amorphous 1:3:6 indium-gallium-zinc oxide, O atom (neighbours Zn at 1.95 Å (which has 4 O), Zn at 1.96 Å (4 O), Zn at 2.01 Å (4 O), Zn at 2.11 Å (4 O); 2.0 Å from the defect) at an O vacancy (charge +2; the missing O was bonded to 1 Ga and 3 Zn; nearest metals Zn at 2.0 Å, Zn at 2.1 Å, Zn at 2.1 Å, Ga at 2.5 Å and Zn at 3.2 Å)
functional: LAK ΔSCF on r²SCAN geometries
remark: not checked against measurements; a learned potential made the glass; without the cell's charged background, about 0.2 eV higher per unit of positive charge
oxygen 1s core-level binding energy minus its mean value in the film without defects: 0.19 eV

hydroxylated anatase TiO2(001), with 4.7 terminal OH per nm², O atom (in ClMoO2; bonded to Mo, and to Ti of the surface) of the adsorbed product of the step O-H* + MoO2Cl2 → O-MoO2Cl* + HCl, coverage 0.78 per nm²
functional: HSE06 ΔSCF on r²SCAN+rVV10 geometries
remark: not checked against measurements; the real surface's full reconstruction is left out; the product may have lower forms
O 1s XPS chemical shift referenced to the O atom bonded to Mo in the free MoO₂Cl₂ molecule: -1.90 eV

amorphous ZrO₂ on an amorphous Al₂O₃ substrate, O atom (bonded to 1 Al at 1.82 Å and 2 Zr at 2.09 to 2.11 Å; 0.2 Å from the defect's centre; at the interface) at an O vacancy (charge +1; spin moment 1 μB; 0.1 Å into the amorphous Al2O3 from the interface) in a stack
functional: PBEsol ΔSCF on HSE06 geometries
remark: atoms' shifts narrowly missed their lab check; one small model of the interface; the mean of any spin-split line; atoms move off their sites; the defect has rebonded away from its first site
O 1s core-level shift with respect to the mean binding energy in the interior of a-ZrO₂ without the defect: 0.71 eV

hydroxylated m-HfO₂(1̄11) with terminal and bridging OH coverages of 2.3 and 2.3 nm⁻², O atom (in C6H15O3Ti; bonded to C and Ti, and to Hf of the surface) of the adsorbed product of the step O-Ti(OiPr)3* + H2O → O-Ti(OH)(OiPr)2* + iPrOH (earlier: Ti(OiPr)4 binds at O-H and loses OiPr as iPrOH), coverage = 0.76/nm2
functional: r²SCAN ΔSCF on r²SCAN+rVV10 geometries
remark: not checked against measurements; the product may have lower forms
O 1s CLS relative to the O bonded to C and Ti in gas-phase titanium(IV) isopropoxide, Ti(OiPr)4: 0.17 eV
initial-state part of the O 1s shift (relative to O bonded to C and Ti in gaseous Ti(OiPr)4): 1.16 eV
final-state (screening) part of the O 1s shift (relative to O bonded to C and Ti in gaseous Ti(OiPr)4): -0.99 eV